| Formula | Space group | System | Method | Energy of formation [eV] |
|---|---|---|---|---|
| Li2TaNbO6 | R3 | neutral Nb-on-Ta antisite, 40-atom cell, from the pure elements | SevenNet-0 (machine-learned potential) | 1.2 |